Q: What does PBE+D3(BJ) give for Mo4S3Se3Te2 (Pm, No. 6) (-3% equibiaxial strain in (001))?
A: The total energy per atom referenced to zero strain is 26.42 meV/atom and the mean in-plane stress σ_∥ (positive = tensile) is -7.342 GPa.

Task: estimate the PET-OMAD-S+D3(BJ) (machine-learned potential) result for ZnSO4 (Pnma) (+1.6% uniaxial strain along [010]).
Answer: total energy per atom referenced to zero strain 0.815 meV/atom and σ (uniaxial, tension positive) 1.419 GPa

Q: What does PET-OMat-S (machine-learned potential) give for Ge2Si3C3Sn2 (R3m, No. 160) (-1% equibiaxial strain in (0001))?
A: The total energy per atom referenced to zero strain is 2.237 meV/atom and the mean in-plane stress σ_∥ (positive = tensile) is -2.130 GPa.

Task: estimate the PBEsol result for NiZnInBi (P3m1, No. 156) (+1.5% equibiaxial strain in (0001)) (remark: doubtful).
Answer: total energy per atom referenced to zero strain 3.835 meV/atom

Task: estimate the PBEsol result for half-Heusler LiZnP (+1% uniaxial deformation along [001], cell otherwise fixed).
Answer: total energy per atom referenced to zero strain 0.283 meV/atom

Task: estimate the PET-MAD-S 1.6 (machine-learned potential) result for GaAlSb2 (Cm) (+0.8% biaxial strain in the (001) plane).
Answer: total energy per atom referenced to zero strain 1.012 meV/atom and mean in-plane stress σ_∥ (positive = tensile) 0.717 GPa

Q: What does SevenNet-l3i5+D3(BJ) (machine-learned potential) give for B1 ZnO (under uniaxial strain of +1% in the [110] direction)?
A: The total energy per atom referenced to zero strain is 0.552 meV/atom and the σ (uniaxial, tension positive) is 1.765 GPa.

Q: What does PBEsol give for YScSi2O7 (C2, No. 5) (+1% equibiaxial strain in (010))?
A: The total energy per atom referenced to zero strain is 1.923 meV/atom and the mean in-plane stress σ_∥ (positive = tensile) is 2.583 GPa.